Si(100)-(2×1), with one F on each dimer atom, etch step (*Si)2(*SiF)SiF + Cl2(g) → (*Si)2SiClF + *SiClF (Cl2 breaking the Si-Si dimer bond), 1.18 nm² cell
functional: r2SCAN+rVV10
remark: the molecule's second half may instead land elsewhere or escape
shorter of the two new Si-Cl bond lengths in the product: 2.03 Å
interatomic distance of the longer newly formed Si-Cl bond in the product: 2.03 Å

(101) surface of α-cristobalite SiO2 with 4.9 chlorine atoms per square nanometer, etch step (*O)3SiCl + HCl(g) + H2O(g) → (*O)2SiCl2 + *OH + H2O(g) (HCl breaking the Si-O back bond, with H2O as the proton's relay), 1.63 nm² surface cell
functional: r2SCAN+rVV10
equilibrium length of the product's new Si-Cl bond: 2.05 Å
equilibrium length of the product's new O-H bond: 0.96 Å

Cl-terminated Si0.5Ge0.5(100)-(2×1) surface with one Cl per dimer atom, etch step (*Si)2SiCl2 + Cl(g) → (*Si)SiCl3 + *Si• (Cl• breaking the Si-Si back bond; once the site has reacted with 1 Cl2), initial-state d(Si–Cl) = 2.04, 2.06 Å, d(Si–Si) = 2.33, 2.34 Å, 1.22 nm² surface cell
functional: r2SCAN+rVV10
remark: includes the strain of a crowded layer; one random arrangement of the alloy; the path was followed in a higher electronic state
d_Si-Cl (new bond, product): 2.05 Å